Calculations on GaAlAsSb in R3m, no. 160 with GGA-PBEsol yield a V/N of 25.7 Å3/atom.